Simulation summary

An O atom (bonded to 1 In and 3 Zn; 3.85 Å from the defect) at interstitial H (charge +1; as a hydroxyl; nearest metals Zn at 2.3 Å, Ga at 2.5 Å, Zn at 2.5 Å, In at 2.7 Å and Ga at 2.9 Å) in amorphous 2:1:2 indium-gallium-zinc oxide was studied in r²SCAN (remark: such values missed their lab check; a learned potential made the glass), where its nuclear quadrupole coupling constant C_Q of ¹⁷O equals 1.97 MHz and its EFG asymmetry parameter η equals 0.45. Within r²SCAN, an O atom (bonded to 2 Ga and 1 Zn at 1.85 to 1.94 Å) in amorphous 1:3:2 indium-gallium-zinc oxide (defect-free, quenched sample 8) (remark: such values missed their lab check; a learned potential made the glass) is found to have a nuclear quadrupole coupling constant C_Q of ¹⁷O of 2.83 MHz and an EFG asymmetry parameter η of 0.63. Within r2SCAN+rVV10, the etch step (*Si)GeF3 → *SiF + GeF2(g) (GeF2 leaving; once the site has reacted with 2 F2; Ge in place of the reacting Si atom) on Si(100) 2×1 with both atoms of every dimer bearing one F (1.18 nm² cell) (remark: this method missed its lab check on barriers) is found to have a kinetic barrier of 1.17 eV. Within r2SCAN+rVV10, the band of the symmetric N-C stretch of CH3 bonded to N (one mode per cell) at the reacting site before the step NMe2* → MeN=CH2* + H* (earlier: NMe2 is adsorbed alone) on bare Mo(110) (1.1 nm² cell) (remark: not checked against measurements) is found to have an absolute IR intensity A per cell (E-field perpendicular to the surface) of 8.7 km/mol. Within transition-state theory on RPBE//r2SCAN+rVV10, the reaction SnCl4(g) + H* → SnCl3* + HCl(g) (exchange with a surface group; the two bonds swap partners) at a surface Sn atom next to Ge on hydrogen-terminated Ge(001)-2×1 surface (2.56 nm² cell) (remark: not checked against measurements) is found to have a log10(rate/s⁻¹) per free site from the gas at 1 Torr, 300 °C of -10.7, a log10(rate/s⁻¹) per free site from the gas at 1 Torr, 400 °C of -8.8 and a log10(rate/s⁻¹) per free site from the gas at 1 Torr, 500 °C of -7.3. Within r2SCAN + Landauer transport, the Ru-decorated Σ7(321)/[-111] STGB in fcc-Cu (substituting for Cu, 1.05 solute atoms per nm²) (remark: this method missed its lab check on pure metals' clean boundaries; what a magnetic solute adds depends strongly on the functional; the functionals differ on the solute's moment; may not be converged) is found to have a spin-resolved specific resistance (spin up) of 0.539 fΩ m² and an AR_↓ of 0.755 fΩ m². the gas-phase Rh(hfac)(CO)2 + NH3 oxidative addition yielding RhH(hfac)(NH2)(CO)2 (hfac: hexafluoroacetylacetonate) was studied in transition-state theory with Eckart tunneling on ωB97M-V//ωB97X-D3(BJ) (remark: this method missed its lab check on rates; may be far slower at low pressure), where its decadic logarithm of the reaction rate constant in cm³ per molecule per second at 100 °C in the high-pressure limit equals -36.5, its decadic logarithm of the reaction rate constant in cm³ per molecule per second at 200 °C in the high-pressure limit equals -31.6, its decadic logarithm of the reaction rate constant in cm³ per molecule per second at 300 °C in the high-pressure limit equals -28.4 and its decadic logarithm of the reaction rate constant in cm³ per molecule per second at 400 °C in the high-pressure limit equals -26.0. Within r2SCAN on PBEsol geometries, Si randomly substituted for Y in YSi (No. 63) (6.2 per 100 lattice sites, or 12% of the Y sites) (remark: many defects may have changed form on relaxing) is found to have an approximate relative contribution of yttrium to the PDOS at E_F of 81 % and an approximate relative contribution of silicon to the PDOS at E_F of 19 %. diffusion of the interstitial H along the coincidence interface of RhAl(110) with O-terminated α-quartz SiO2(0001) (matched at 10:6 surface cells, rotated by 0°, SiO2 strained by 0.9% and -1.1%) was studied in r²SCAN (remark: this method missed its lab check; an idealized interface; metastable, as the host can rebuild around the defect), where its ΔE_m ([001]) equals 1.01 eV, its ΔE_m ([1-10]) equals 1.00 eV, its migration barrier along the easiest direction, referenced to bulk equals 0.65 eV and its migration barrier in the easiest direction minus the bulk's, plus the segregation energy equals -1.41 eV. Within r2SCAN+rVV10, a gain peak (mostly the O-H stretch of weakly hydrogen-bonded OH bonded to Si; the lower in wavenumber of 2 such) in the infrared difference spectrum (after less before, reacting groups only, field normal to the surface, 20 cm-1 line width) of the step O-MoCl4* + BEt3 → O-MoEtCl3* + BEt2Cl (earlier: MoCl5 binds at O-H and loses Cl as HCl) on α-cristobalite SiO2(101) with 4.9 single silanols per nm² (1.6 nm² cell) (remark: such values missed their lab check in r2SCAN+rVV10; the product may have lower forms) is found to have a vibrational frequency in the harmonic approximation of 3721 cm^-1. the formation of Ru(N(CH3)2)Cl(CO)3 and SiH3Cl from RuCl2(CO)3 and SiH3N(CH3)2 by gas-phase ligand exchange was studied in collision-limit rate theory on ωB97M-V//ωB97X-D3(BJ) (remark: not checked against measurements; no saddle was found, and the real rate may be far lower; the pair may be trapped as a complex), where its log10 of an upper limit on the rate constant (cm³ molecule⁻¹ s⁻¹) at 100 °C in the high-pressure limit equals -11.6, its log10 of an upper limit on the rate constant (cm³ molecule⁻¹ s⁻¹) at 200 °C in the high-pressure limit equals -11.4, its log10 of an upper limit on the rate constant (cm³ molecule⁻¹ s⁻¹) at 300 °C in the high-pressure limit equals -11.3 and its log10 of an upper limit on the rate constant (cm³ molecule⁻¹ s⁻¹) at 400 °C in the high-pressure limit equals -11.2. An O atom (bonded to 1 In and 2 Ga; 3.00 Å from the defect) at interstitial H (charge -1; as a hydroxyl; nearest metals Ga at 2.4 Å, In at 2.6 Å, Ga at 2.7 Å, Ga at 2.9 Å and Ga at 2.9 Å) in amorphous oxide of In and Ga in the atomic ratio 1:5 was studied in LAK on r2SCAN geometries (remark: such values missed their lab check; a learned potential made the glass; metals trap two of the electrons, and in HSE06 such forms are almost never as stable as charge +1), where its nuclear quadrupole coupling constant C_Q of ¹⁷O equals 4.25 MHz. Vacancy-mediated migration of palladium in WC (No. 187) (on C's site, paired with a vacancy of C, rich limits set by the pure elements or spontaneous vacancies, ignoring other compounds) was studied in RPBE on r2SCAN geometries (remark: the same calculation in r2SCAN missed its lab check; an upper bound; diffusion in real samples may be far faster), where its W-rich activation energy for diffusion via equilibrium vacancies equals 4.77 eV and its C-rich activation energy for diffusion via equilibrium vacancies equals 5.17 eV. Within r2SCAN+rVV10, single-layer α-In2Se3-structured In2S2Se with atomic planes S/In/S/In/Se from the bottom up (the polar form is the one with its fourfold metal below, uniform polarization reversal at fixed lattice, starting with the fourfold metal below and sixfold above, s is the path length over all atoms) (remark: not checked against measurements) is found to have an energy relative to the start at s = 0.37 Å of 6.6 meV per 5-atom cell, an energy relative to the start at s = 0.74 Å of 20.8 meV per 5-atom cell, an energy relative to the start at s = 1.12 Å of 33.0 meV per 5-atom cell, an energy relative to the start at s = 1.49 Å of 34.7 meV per 5-atom cell, an energy relative to the start at s = 1.87 Å of 24.9 meV per 5-atom cell and an energy relative to the start at s = 2.26 Å of 14.1 meV per 5-atom cell. The (B_Al–Va_N) defect complex in AlN (net spin 1 μB at charge 0 and 0 μB at charge -1) was studied in HISS (remark: a lower electronic state was found; one vibration describes it poorly; such barriers missed their lab check, and real ones can be far lower), where its height of the crossing point above the initial-state minimum in the configuration coordinate diagram, electron capture at q = 0 equals 0.03 eV, its Marcus activation energy for electron capture by the defect in charge state 0 equals 0.02 eV and its ΔE_b for h⁺ capture (Marcus), initial charge state -1 equals 1.82 eV. An H atom (of a hydroxyl; nearest O at 0.990 and 1.84 Å; its O has Ga at 1.96 Å (which has 5 O), Ga at 2.28 Å (5 O), In at 2.28 Å (6 O)) at interstitial H (charge +1; as a hydroxyl; nearest metals Ga at 2.4 Å, In at 2.6 Å, Ga at 2.7 Å, In at 2.7 Å and Ga at 2.8 Å) in amorphous oxide of In and Ga in the atomic ratio 2:1 was studied in r²SCAN (remark: such values missed their lab check, which had only other elements; a learned potential made the glass), where its NQCC C_Q for ²H equals 0.219 MHz and its EFG asymmetry parameter η equals 0.07. the bimolecular oxidative-addition reaction between Rh(CH2CHCH2)(CO)(g) and SiHCl3(g) producing RhH(CH2CHCH2)(SiCl3)(CO)(g) was studied in ωB97M-V//ωB97X-D3(BJ) (remark: this method missed its lab check on transition metals' reaction enthalpies; the bond is only partly broken in the product), where its H(products) − H(reactants) at 298 K equals -157.1 kJ mol⁻¹, its Gibbs free energy change for the reaction at 100 °C and 1 bar equals -89.7 kJ mol⁻¹, its Gibbs free energy change for the reaction at 200 °C and 1 bar equals -71.1 kJ mol⁻¹, its Gibbs free energy change for the reaction at 300 °C and 1 bar equals -52.5 kJ mol⁻¹ and its Gibbs free energy change for the reaction at 400 °C and 1 bar equals -34.1 kJ mol⁻¹. Within r2SCAN+rVV10 with HSE06 band edges, the point defect Pt_Mo in rhombohedral MoS2 (remark: spin-orbit coupling matters here, and is left out; less sure for a partly filled d or f shell) is found to have a (+/0) level relative to the valence band maximum of 0.17 eV, a (+/0) level's depth below the conduction band minimum of 1.26 eV, a (0/−) level relative to the valence band maximum of 0.67 eV and a (0/−) level's depth below the conduction band minimum of 0.76 eV. One F atom captured by the C monovacancy in Ta2C (No. 164) was studied in RPBE on rescaled r2SCAN geometries (remark: not checked against measurements), where its log10 of the vacancy-to-host-atom ratio at which half of the fluorine is trapped at 100 °C equals -16.0, its log10 of the vacancy-to-host-atom ratio at which half of the fluorine is trapped at 400 °C equals -9.4 and its log10 of the vacancy-to-host-atom ratio at which half of the fluorine is trapped at 800 °C equals -6.3. An O atom (neighbours Ga at 1.85 Å (which has 4 O), Ga at 1.87 Å (4 O), Ga at 1.91 Å (4 O); 2.35 Å from the defect) at an O vacancy (charge +2; the missing O was bonded to 4 Ga; nearest metals Ga at 2.1 Å, Ga at 2.1 Å, Ga at 2.1 Å, Ga at 2.2 Å and Ga at 3.3 Å) in amorphous In-Ga oxide (In:Ga = 1:2) (1 eV broadening, energy scale calibrated to ZnO's measured peak) was studied in r2SCAN with half a core hole (remark: not checked against measurements; a learned potential made the glass), where its O K-edge absorption cross section at the 1st of 4 peaks equals 1.09 Mb, its cross section at the 2nd of 4 maxima in the O K-edge NEXAFS equals 1.02 Mb, its O K-edge XANES intensity at the top of peak 3 of 4 (as a cross section) equals 0.71 Mb and its O K-edge XAS peak cross-section (peak 4 of 4) equals 0.46 Mb. Within PBEsol ΔSCF on HSE06 geometries, a Si atom (bonded to 3 O at 1.62 to 1.65 Å and 1 Si at 2.56 Å; 1.3 Å from the defect's centre; 1.7 Å into the amorphous SiO2 from the interface) at an O vacancy (charge 0; 2.2 Å into the amorphous SiO2 from the interface) in a stack of SiO2/Si0.5Ge0.5(001) strained to Si (remark: atoms' shifts narrowly missed their lab check; one small model of the interface; the alloy is an ordered stand-in; the frozen core made Si's shifts 12% too large in test molecules) is found to have a Si 2p core-level shift relative to the same atom in the defect-free structure of -0.52 eV, an initial-state part of the defect-induced Si 2p BE shift (same atom, with vs. without the defect) of -0.03 eV and a final-state contribution to the Si 2p core-level shift relative to the same atom without the defect of -0.49 eV. Ga randomly substituted for Al in Al (No. 225) (5.8 per 100 lattice sites, atoms at rest, averaged over directions) was studied in r2SCAN + Kubo-Greenwood on PBEsol geometries, where its residual (zero-temperature) resistivity equals 1.3 uOhm cm and its ρ_res/c (c = defect concentration) equals 0.23 μΩ cm per % of sites. thermal ALD of Ir on Ir(100) from Ir(MeCp)(chd), then H2 (doses: 10 Pa for 2 s then 100 Pa for 10 s, with 5 s purges, chd: 1,3-cyclohexadiene) was studied in a mean-field microkinetic model on r2SCAN+rVV10//rev-vdW-DF2 (worse than guessing on published processes) (remark: this model missed its lab check; the precursor already loosens a ligand as it lands; the model has no sink for the precursor's carbon, so any that stays limits growth; no growth of Ir; that may be false, as this functional puts deposition too far uphill), where its net Ir growth per cycle at 100 °C equals 0.00 atoms/nm². Within rev-vdW-DF2, NiCp2 adsorbed on Ni/Si-terminated NiSi(111) precovered with 7.8 Ni per nm² (1.54 nm² cell) (remark: this method missed its lab check on clean surfaces; an adsorbate's ring lies on the surface, and has nearly left its metal) is found to have an adsorption energy, with more negative values meaning stronger binding of -3.33 eV.